First-principles data

amorphous In-Zn oxide (In:Zn = 1:1), O atom (neighbours In at 2.11 Å (which has 5 O), In at 2.13 Å (6 O), In at 2.22 Å (5 O)), defect-free, quenched sample 4, 1 eV broadening, energy scale calibrated to ZnO's measured peak by r2SCAN with half a core hole (remark: not checked against measurements; a learned potential made the glass) -> peak cross-section of the O K-edge absorption (1st of 4 peaks) 1.15 Mb, peak cross-section of the O K-edge absorption (2nd of 4 peaks) 0.91 Mb, peak cross-section of the O K-edge absorption (3rd of 4 peaks) 0.72 Mb, peak cross-section of the O K-edge absorption (4th of 4 peaks) 0.44 Mb